First-principles data

[SOGGA] Sc₃IrO (Cmcm, orthorhombic), Ir_Sc× defect (15-fold site), 30-atom supercell, referenced to the pure elements (remark: doubtful: it includes the strain energy of another functional's geometry): defect formation energy = 1.6 eV
[MACE-MPA-0 (machine-learned potential)] InGa5Al2N8 (P-42m), neutral In interstitial, 32-atom cell, from the pure elements (remark: doubtful): defect formation energy = 6.9 eV